DFT results

With r2SCAN shifted to the HSE06 gap, we obtain for RaBPO₅ (space group P3₂21) a RI at 589 nm (polarization ⊥ c) of 1.66 and a real part of the refractive index for E ∥ c at 589 nm of 1.68. With r2SCAN shifted to the HSE06 gap, we obtain for MgSc2HfS6 (space group R3) a RI at 589 nm (polarization ⊥ c) of 2.82 and a real part of the refractive index for E ∥ c at 589 nm of 2.85. Calculations on Co₂P₂O₇ (space group P2₁/c) with r2SCAN+U shifted to the HSE06 gap yield a real part of the refractive index at 589 nm with the electric field 5° off the a axis of 1.73, a n(589 nm) nearly ⊥ ab of 1.74 and a refractive index nb at 589 nm of 1.76. With r2SCAN+rVV10 shifted to the HSE06 gap, we obtain for TiZr₂Se₆ (space group C2/m) a real part of the refractive index at 589 nm with the electric field 30° off the a axis of 3.11, a refractive index (589 nm, 46° from c) of 4.79 and a refractive index nb at 589 nm of 4.88.